Computed values

## Ba₂InZrS₅ in Cmc2₁
r²SCAN+rVV10 results
magnitude of e²qQ/h at the Zr site: 22.4 MHz
highest ν_NQR(Zr): 6.62 MHz